First-principles data

[r2SCAN] TlAgS (001) [Pnma], terminated by Ag over S: out-of-plane displacement of outer silver atoms (positive away from the slab centre) = -1.57 angstrom
[r2SCAN] PrCoSb₂ (101) [P4/nmm], terminated by Sb over CoSb: out-of-plane displacement of outer antimony atoms (positive away from the slab centre) = 0.06 angstrom